* manganese atom replacing aluminum at the Σ3 [1-10](112) symmetric tilt grain boundary in RuAl of CsCl type, Al substitutional site, 1.4 Å off the boundary plane, 1 solute/0.87 nm²: r2SCAN (remark: not checked against measurements; the host has moments that may be an artifact) segregation energy from a substitutional site in bulk RuAl (negative if bound) 0.01 eV